First-principles data

Formula, Case, Functional, Remark, Thermochemical threshold energy at 0 K [eV]
gas-phase dissociative ionization e⁻ + Ti(allyl)Cl3 → TiCl3 + allyl⁺ + 2 e⁻, -, B2GP-PLYP-D3(BJ)//ωB97X-D3(BJ), not checked against measurements, 10.01
the gas-phase dissociative electron attachment e⁻ + CHBrI → CHBr + I⁻, -, r²SCAN-D4//ωB97X-D3(BJ), not checked against measurements; a ground state's spin is unsure, -0.47
capture of a free electron by vapor-phase RuBr2(CO)4 with dissociation to RuBr2(CO)3⁻ + CO, -, PBE0-D3(BJ)//ωB97X-D3(BJ), not checked against measurements, -1.60
gas-phase dissociative ionization e⁻ + ZnCpEt → ZnCp + C2H5⁺ + 2 e⁻, -, B2GP-PLYP-D3(BJ)//ωB97X-D3(BJ), not checked against measurements, 10.83
electron-induced dipolar dissociation (DD) of an isolated OsF molecule into Os⁺ and F⁻, -, B2GP-PLYP-D3(BJ)//ωB97X-D3(BJ), "not checked against measurements; includes a large, rough spin-orbit shift", 9.37
gas-phase dissociative ionization e⁻ + ZnHEt → ZnH + C2H5⁺ + 2 e⁻, -, ωB97M-V//ωB97X-D3(BJ), not checked against measurements, 10.85
process SOBr(g) + e⁻ → SBr(g) + O⁺(g) + 2e⁻, -, B2GP-PLYP-D3(BJ)//ωB97X-D3(BJ), not checked against measurements, 18.23
gas-phase ion-pair formation e⁻ + BMe(NH2) → BMe⁺ + NH2⁻ + e⁻, -, PBE0-D3(BJ)//ωB97X-D3(BJ), not checked against measurements, 12.81
the gas-phase ion-pair formation e⁻ + BH(OH) → BH⁺ + OH⁻ + e⁻, -, PBE0-D3(BJ)//ωB97X-D3(BJ), not checked against measurements, 13.77
process NI3(g) + e⁻ → NI2(g) + I⁺(g) + 2e⁻, -, ωB97M-V//ωB97X-D3(BJ), not checked against measurements, 11.27
NH2⁻ formation from Zr(NH2)3 by gas-phase DEA with loss of neutral Zr(NH2)2, -, CCSD(T)//ωB97X-D3(BJ), not checked against measurements; a ground state's spin is unsure, 3.80
the gas-phase dissociative ionization e⁻ + Ag(allyl) → Ag + allyl⁺ + 2 e⁻, -, r²SCAN-D4//ωB97X-D3(BJ), not checked against measurements, 9.46
gas-phase dissociative electron attachment e⁻ + Ru(CO)(CNMe) → Ru(CO) + CNMe⁻ (as loosely held pieces), CNMe: methyl isocyanide, ωB97M-V//ωB97X-D3(BJ), "not checked against measurements; unsure, as CCSD(T) disagrees; a ground state's spin is unsure", 1.74
process Mo(O)H2(g) + e⁻ → MoH2(g) + O⁺(g) + 2e⁻, -, r²SCAN-D4//ωB97X-D3(BJ), not checked against measurements, 20.14
gas-phase dissociative electron attachment e⁻ + iPrCpH → C8H11 (SMILES C[C](C)C1=CC=CC1) + H⁻, parent molecule: 1-isopropylcyclopentadiene, CCSD(T)//ωB97X-D3(BJ), not checked against measurements, 2.59
gas-phase ion-pair formation e⁻ + Zr(NH2)3(NMe2) → Zr(NH2)3⁺ + NMe2⁻ + e⁻, -, r²SCAN-D4//ωB97X-D3(BJ), not checked against measurements, 8.82